When the band of the Si-O stretch of OH bonded to Si (mixed with the motion of the slab's own bonds; 5 modes per cell) at the reacting site after the step O-HfCl3* + Me2NNH2 → O-HfCl2(NHNMe2)* + HCl (earlier: HfCl4 binds at O-H and loses Cl as HCl) on Q³ α-cristobalite SiO2(101) surface (4.9 SiOH nm⁻²) (1.6 nm² per periodic cell) is calculated with r2SCAN+rVV10 (remark: such values missed their lab check in r2SCAN+rVV10; the product may have lower forms), the harmonic vibrational frequency of the band's lowest mode is 929 cm-1, the highest harmonic normal-mode frequency within the band is 979 cm-1, the harmonic frequency (E ⊥ surface) is 957 cm-1 and the harmonic frequency ω as probed by a surface-parallel IR field is 965 cm-1.